crystal  symmetry  case  measured  functional  remark  surface energy [J/m²]
NaBeSb  P63/mmc  (11-24) surface  -  DFT-r2SCAN  -  0.61
(110) BeZnSi₂N₄ surface  I4̄  -  -  r2SCAN+rVV10  -  2.67
(001) Pd₈MgH₆ surface  P1̄  -  -  DFT-r2SCAN  -  0.68
YMoN2  Pnma  (112) surface  -  DFT-r2SCAN  -  1.86
(010) Zn₂MgSe₃ surface  Cc  -  -  DFT-r2SCAN  -  0.45
(101̄1) Ni₃Zr₂Si surface  P6₃/mmc  spin-unpolarized  -  DFT-PBEsol  -  2.28
(102̄) ZnAg₂SiS₄ surface  Pc  -  -  DFT-r2SCAN  -  0.45
(111) SnNbNi₂ surface  Fm3̄m  spin-unpolarized  -  DFT-r2SCAN  -  1.48
(010) perovskite NbCaO₃ surface  -  -  -  DFT-r2SCAN  -  1.34
(0001) BiLuTe₃ surface  R3̄m  -  -  r2SCAN+rVV10  -  0.14
(111) OsNbTa₂ surface  Fm3̄m  -  -  DFT-r2SCAN  -  3.23
(001) N₆S₅ surface  C2/c  -  -  r2SCAN+rVV10  -  0.19
Ba2W2N5  C2/m  (111) surface  -  DFT-r2SCAN  -  0.70
NaSbBr4  C2/c  (130) surface  -  r2SCAN+rVV10  -  0.22
(101̄2) Sc₃TlN₂ surface  P6₃/mmc  -  -  r2SCAN+rVV10  -  1.68
Hf2CoCuSn2  P3m1  (10-13) surface, no spin  -  DFT-r2SCAN  -  1.79
In3AlSb4  P-43m  (331) surface  -  r2SCAN+rVV10  -  0.70
β-Ta  P42/mnm  (201) surface  Ta (Im-3m): mean surface energy 2.5 J/m² (solid-vapor, at the melting point)  DFT-r2SCAN  -  2.83
(101̄4) Ni₆HfSi₄ surface  R3̄m  -  -  DFT-r2SCAN  -  2.05
LaNi2AsO6  P1  (110) surface  -  r2SCAN+U+rVV10  -  1.21
ScIrAl5  P4/mmm  (102) surface  -  DFT-r2SCAN  -  1.61
Cu3VSe3S  R3m  (02-21) surface  -  DFT-r2SCAN  may be polar  0.62
(011̄2) Pd₃Co₂ surface  R3̄m  -  -  DFT-r2SCAN  -  1.60
(201) Na₃SbTe₃ surface  P2₁3  -  -  r2SCAN+rVV10  -  0.36